Calculated properties

1. TiPtS4 (0001) [P3m1]: r²SCAN+rVV10 surface formation energy 0.16 J/m^2
2. NiTeSe [P3m1]: r²SCAN+rVV10 rigidity modulus 28 GPa, modulus of elasticity 72 GPa